r2SCAN gives Rb3AgPdO4 (Cmcm) a formation energy of -1.02 eV atom⁻¹.